Simulation summary

Cs4Sn3PbSb4 [P3m1], -2.4% biaxial strain in the (10-10) plane
functional: PBEsol
theoretical smallest direct gap: 0.483 eV